DFT results

## a-C₅N₁₈Si₇₇ (2.630 g/cm3)
r2SCAN+rVV10 results
remark: a learned potential made the glass
specific heat capacity in the harmonic approximation at 500 K: 0.875 J g⁻¹ K⁻¹
specific heat capacity in the harmonic approximation at 600 K: 0.911 J g⁻¹ K⁻¹

## a-Ga₂O₃-MgO (molar ratio 55:45)
r2SCAN+rVV10 results
remark: a learned potential made the glass
average Born effective charge of Ga: 2.83 e
average Born effective charge of Mg: 2.06 e
average Born effective charge of O: -1.92 e